DFT results

| formula | space group | system | observed | method | result |
|---|---|---|---|---|---|
| Ga<sub>5</sub>RhTi<sub>6</sub> | Immm, No. 71 | - | - | r²SCAN | volume 15.4 Å³/atom |
| GaZr<sub>2</sub> | I4/mcm, No. 140 | (112) surface plane | - | r²SCAN | γ<sub>surf</sub> 1.81 J/m^2 |
| ZrGe2O6 | P-31m | - | - | PBE0 | DFT-PBE0 energy gap E<sub>g</sub> 6.09 eV |
| β-MnB | - | - | formation enthalpy = -75.31 kJ/mol (298 K) | r²SCAN | formation energy from the elements -0.47 eV per atom |